First-principles data

Q: What does r2SCAN give for Nb4SiC3 MAX phase?
A: The bulk modulus is 253 GPa.

Task: estimate the LDA result for Ge4 Zr5 (P6_3/mcm, no. 193).
Answer: bulk modulus 141 GPa

Task: estimate the r2SCAN result for Au3 Mo7 Pd1 Ta1 (C2/m, no. 12).
Answer: bulk modulus 220 GPa

Task: estimate the r2SCAN+rVV10 result for Mg1 O2 Se2 Y2 (R-3m, no. 166).
Answer: bulk modulus 101 GPa